Computed values

Q: What does RPBE give for Ga2NAs (P3m1)?
A: The density of states within about 0.2 eV of the Fermi level is 0.135 states/eV per atom.

Q: What does PBE give for the (001) surface of tetragonal LaC2 (#139) (film thickness 6.6 Å)?
A: The density of states within about 0.2 eV of the Fermi level is 0.325 states/eV per atom.

Task: estimate the PBEsol result for the (001) surface of zeta-Fe2N-type W2C (film thickness 7.8 Å).
Answer: density of states within about 0.2 eV of the Fermi level 0.620 states/eV per atom

Task: estimate the PW91 result for CoCu (#187).
Answer: density of states within about 0.2 eV of the Fermi level 1.064 states/eV per atom, mean Fermi velocity 2.987 10⁵ m/s, spin polarisation near the Fermi level -66.95 % and largest spin moment on one atom 1.514 μB

Task: estimate the r2SCAN result for the (110) surface of Hf4NbC5 (#139) (film thickness 4.6 Å).
Answer: density of states within about 0.2 eV of the Fermi level 0.220 states/eV per atom

Task: estimate the PBE+D3(BJ) result for a sheet of WReSe4 (P-1) (1 layer).
Answer: density of states within about 0.2 eV of the Fermi level 0.253 states/eV per atom

Task: estimate the r2SCAN result for the (11-20) surface of hcp Re (#194) (film thickness 8.3 Å).
Answer: density of states within about 0.2 eV of the Fermi level 0.730 states/eV per atom

Task: estimate the PBEsol result for the (001) surface of FeB-type HfSi (film thickness 10.4 Å).
Answer: density of states within about 0.2 eV of the Fermi level 0.624 states/eV per atom